First-principles data

* amorphous HfO2 with 6.7×10¹⁴ OH/cm², reaction O-H* + HfCp2Cl2 → O-Hf(C5H5)2Cl* + HCl (HfCp2Cl2 = dichlorobis(cyclopentadienyl)hafnium) at a full inhibitor layer of bis(dimethylamino)dimethylsilane (bound by SiMe2(NMe2)2 + H* → SiC4H12N* + C2H7N; 1.7 per nm²), 1.19 nm² supercell, gas pressure 10 Pa: transition-state theory on optB88-vdW//r2SCAN+rVV10 (remark: not checked against measurements; from a constrained structure, not a true saddle; one patch of a glass that a learned potential made; with estimated vibrations) base-10 logarithm of the per-site net rate in s⁻¹ at 150 °C, assuming no competing reactions -10.7, base-10 logarithm of the per-site net rate in s⁻¹ at 250 °C, assuming no competing reactions -8.5, base-10 logarithm of the per-site net rate in s⁻¹ at 350 °C, assuming no competing reactions -6.9
* amorphous Al2O3 with 7.2 OH per nm², reaction MoOF4 → MoOF3* + F* at a full inhibitor layer of bis(dimethylamino)dimethylsilane (bound by SiMe2(NMe2)2 + H* → SiC4H12N* + C2H7N; 1.8 per nm²), 1.11 nm² cell, gas at 10 Pa: transition-state theory on rev-vdW-DF2//r2SCAN+rVV10 (remark: not checked against measurements; from a constrained structure, not a true saddle; one patch of a glass that a learned potential made; the product can fall back, so it assumes a further step that takes 1 s; the slab has a lower form; the top may be a constrained point on the way into the layer; with estimated vibrations) base-10 logarithm of the per-site net rate in s⁻¹ at 250 °C, assuming no competing reactions -4.0, base-10 logarithm of the per-site net rate in s⁻¹ at 400 °C, assuming no competing reactions -6.3, base-10 logarithm of the per-site net rate in s⁻¹ at 550 °C, assuming no competing reactions -7.7
* clean (0001) surface of ruthenium, reaction HfCl4 → HfCl3* + Cl* at a full inhibitor layer of aniline (bound by aniline → C6H6N* + ½ H2; 1.9 per nm²), 1.57 nm² supercell, gas pressure 10 Pa: transition-state theory on rev-vdW-DF2//r2SCAN+rVV10 (remark: not checked against measurements; the product can fall back, so it assumes a further step that takes 1 s; with estimated vibrations) base-10 logarithm of the per-site net rate in s⁻¹ at 150 °C, assuming no competing reactions 2.7, base-10 logarithm of the per-site net rate in s⁻¹ at 250 °C, assuming no competing reactions 2.3, base-10 logarithm of the per-site net rate in s⁻¹ at 350 °C, assuming no competing reactions 2.0
* amorphous SiO2 with 4.1×10¹⁴ OH/cm², reaction O-[C4H12NSi]* + MoO2Cl2 → O-MoOCl2(O[C4H12NSi])* at a full inhibitor layer of bis(dimethylamino)dimethylsilane (bound by SiMe2(NMe2)2 + H* → SiC4H12N* + C2H7N; 2.1 per nm²), less one molecule per cell,, 1.45 nm² supercell, gas pressure 10 Pa: transition-state theory on HSE06-D3(BJ)//r2SCAN+rVV10 (remark: not checked against measurements; from a constrained structure, not a true saddle; one patch of a glass that a learned potential made; the product can fall back, so it assumes a further step that takes 1 s; the reference layer relaxed to a lower form; the slab has a lower form; with estimated vibrations) base-10 logarithm of the per-site net rate in s⁻¹ at 250 °C, assuming no competing reactions -10.6, base-10 logarithm of the per-site net rate in s⁻¹ at 400 °C, assuming no competing reactions -10.9, base-10 logarithm of the per-site net rate in s⁻¹ at 550 °C, assuming no competing reactions -11.4
* clean (110) surface of tungsten, reaction [C4H10O3P]H* + MoO2Cl2 → [C4H10O3P]MoOCl2(OH)* at a full inhibitor layer of butylphosphonic acid (bound by BuPO3H2 → PC4H10O3* + ½ H2; 5.4 per nm²), 1.48 nm² supercell, gas pressure 10 Pa: transition-state theory on rev-vdW-DF2//r2SCAN+rVV10 (remark: not checked against measurements; the adsorbed precursor is ionized, so this holds only at about one per cell; the product can fall back, so it assumes a further step that takes 1 s; with estimated vibrations) base-10 logarithm of the per-site net rate in s⁻¹ at 250 °C, assuming no competing reactions -13.2, base-10 logarithm of the per-site net rate in s⁻¹ at 400 °C, assuming no competing reactions -13.5, base-10 logarithm of the per-site net rate in s⁻¹ at 550 °C, assuming no competing reactions -13.5
* clean (111) surface of copper, reaction [C4H9S]* + AlMe3 → Me* + [C4H9S]AlMe2 (AlMe3 = trimethylaluminium) at a full inhibitor layer of butanethiol (bound by BuSH → C4H9S* + ½ H2; 6.1 per nm²), less one molecule per cell,, 1.48 nm² supercell, gas pressure 10 Pa: transition-state theory on r2SCAN+rVV10 (remark: not checked against measurements; with estimated vibrations) base-10 logarithm of the per-site net rate in s⁻¹ at 150 °C, assuming no competing reactions -8.8, base-10 logarithm of the per-site net rate in s⁻¹ at 250 °C, assuming no competing reactions -7.1, base-10 logarithm of the per-site net rate in s⁻¹ at 350 °C, assuming no competing reactions -6.0
* amorphous Si3N4 with 4.3 NH2 and 4.3 NH per nm², reaction [C2H3O2]* + Ru(EtCp)2 → EtCp* + [C2H3O2]Ru(EtCp) (Ru(EtCp)2 = bis(ethylcyclopentadienyl)ruthenium) at a full inhibitor layer of acetic acid (bound by AcOH + NH2* → C2H3O2* + NH3; 4.3 per nm²), less one molecule per cell,, 1.16 nm² cell, gas at 10 Pa: transition-state theory on rev-vdW-DF2//r2SCAN+rVV10 (remark: not checked against measurements; from a constrained structure, not a true saddle; its edge-sharing tetrahedra may be unusually reactive; one patch of a glass that a learned potential made; the final products' energy is unknown; the slab has a lower form; with estimated vibrations) base-10 logarithm of the per-site net rate in s⁻¹ at 150 °C, assuming no competing reactions -52.9, base-10 logarithm of the per-site net rate in s⁻¹ at 250 °C, assuming no competing reactions -43.1, base-10 logarithm of the per-site net rate in s⁻¹ at 350 °C, assuming no competing reactions -36.4
* clean TiN(100), reaction HfCl4 → HfCl3* + Cl* at a full inhibitor layer of butanal (bound by butanal → C4H7O* + ½ H2; 5.6 per nm²), 1.78 nm² supercell, gas pressure 10 Pa: transition-state theory on rev-vdW-DF2//r2SCAN+rVV10 (remark: not checked against measurements; an unconfirmed saddle; its electronic state is in doubt; other bonds change too; the product can fall back, so it assumes a further step that takes 1 s; with estimated vibrations) base-10 logarithm of the per-site net rate in s⁻¹ at 150 °C, assuming no competing reactions -3.3, base-10 logarithm of the per-site net rate in s⁻¹ at 250 °C, assuming no competing reactions -5.2, base-10 logarithm of the per-site net rate in s⁻¹ at 350 °C, assuming no competing reactions -6.4
* amorphous InGaZnO4 with 6.9×10¹⁴ OH/cm², reaction Mo(CO)6 → Mo(CO)5* + CO, 1.16 nm² supercell, gas pressure 10 Pa: transition-state theory on optB88-vdW//r2SCAN+rVV10 (remark: r2SCAN+rVV10 missed its lab check on sticking probabilities; one patch of a glass that a learned potential made; the slab has a lower form) base-10 logarithm of the per-site net rate in s⁻¹ at 150 °C, assuming no competing reactions -3.7, base-10 logarithm of the per-site net rate in s⁻¹ at 250 °C, assuming no competing reactions -3.1, base-10 logarithm of the per-site net rate in s⁻¹ at 350 °C, assuming no competing reactions -2.6, base-10 logarithm of the per-site net rate in s⁻¹ at 450 °C, assuming no competing reactions -2.2
* clean (110) surface of molybdenum, reaction AlMe3 → C3H8Al* + H* (by C-H scission; AlMe3 = trimethylaluminium), 1.12 nm² supercell, gas pressure 10 Pa: transition-state theory on optB88-vdW//r2SCAN+rVV10 (remark: r2SCAN+rVV10 missed its lab check on sticking probabilities; a lower path may exist; a lower, reacted state exists; with estimated vibrations) base-10 logarithm of the per-site net rate in s⁻¹ at 150 °C, assuming no competing reactions 4.5, base-10 logarithm of the per-site net rate in s⁻¹ at 250 °C, assuming no competing reactions 4.4, base-10 logarithm of the per-site net rate in s⁻¹ at 350 °C, assuming no competing reactions 4.4, base-10 logarithm of the per-site net rate in s⁻¹ at 450 °C, assuming no competing reactions 4.4
* model ruthenium native oxide, disordered RuO2 on Ru(0001), OH density 3.8 per nm², reaction MoCl5 → MoCl4* + Cl*, 1.57 nm² supercell, gas pressure 10 Pa: transition-state theory on rev-vdW-DF2//r2SCAN+rVV10 (remark: this method missed its lab check on sticking probabilities; a lower path may exist; includes a change of the surface's moments; includes a rearrangement of the surface; its electronic state is in doubt; one patch of a glass that a learned potential made; other bonds change too; the product can fall back, so it assumes a further step that takes 1 s) base-10 logarithm of the per-site net rate in s⁻¹ at 150 °C, assuming no competing reactions 0.0, base-10 logarithm of the per-site net rate in s⁻¹ at 250 °C, assuming no competing reactions -0.1, base-10 logarithm of the per-site net rate in s⁻¹ at 350 °C, assuming no competing reactions -0.1, base-10 logarithm of the per-site net rate in s⁻¹ at 450 °C, assuming no competing reactions -0.4
* Si(100)-(2×1), with one H on each dimer atom, reaction Si-H* + HfCl4 → Si-Cl* + HfHCl3, 1.18 nm² cell, gas at 10 Pa: transition-state theory on HSE06-D3(BJ)//r2SCAN+rVV10 (remark: r2SCAN+rVV10 missed its lab check on sticking probabilities) base-10 logarithm of the per-site net rate in s⁻¹ at 150 °C, assuming no competing reactions -7.8, base-10 logarithm of the per-site net rate in s⁻¹ at 250 °C, assuming no competing reactions -5.7, base-10 logarithm of the per-site net rate in s⁻¹ at 350 °C, assuming no competing reactions -4.6, base-10 logarithm of the per-site net rate in s⁻¹ at 450 °C, assuming no competing reactions -4.0